## Li2IrReO6 in #148
GGA-PBE results
elastic constant C13: 122.8 GPa
elastic constant C33: 237.4 GPa
elastic constant C44: 119.8 GPa

## Zn2PI in #156
GGA-PBEsol results
elastic constant C13: 7.88 GPa
elastic constant C33: 37.03 GPa
elastic constant C44: 5.22 GPa

## PbCdTe2 in R3m
PBE+D3(BJ) results
elastic constant C13: 8.87 GPa
elastic constant C33: 25.58 GPa
elastic constant C44: 2.09 GPa
Poisson's ratio (Hill average): 0.353

## TiSiC2 in #160
GGA-PBEsol results
elastic constant C13: 102.7 GPa
elastic constant C33: 371.6 GPa
elastic constant C44: 23.73 GPa
Poisson's ratio (Hill average): 0.349

## TaSiC2 in R3m
GGA-PBEsol results
elastic constant C13: 109.2 GPa
elastic constant C33: 400.4 GPa
elastic constant C44: 50.01 GPa

## MgCdSn2O6 in R3
GGA-PBEsol results
elastic constant C13: 84.44 GPa
elastic constant C33: 186.6 GPa
elastic constant C44: 48.89 GPa
Poisson's ratio (Hill average): 0.315

## NaLiCu2Se2 in #99
GGA-PBE results
elastic constant C13: 21.48 GPa
elastic constant C33: 26.95 GPa
elastic constant C44: 15.35 GPa
Poisson's ratio (Hill average): 0.274

## GaVC2 in #186
GGA-PBE results
elastic constant C13: 91.99 GPa
elastic constant C33: 283.2 GPa
elastic constant C44: 39.06 GPa
Poisson's ratio (Hill average): 0.340
longitudinal speed of sound in a polycrystal: 7.029 km/s
transverse speed of sound in a polycrystal: 3.463 km/s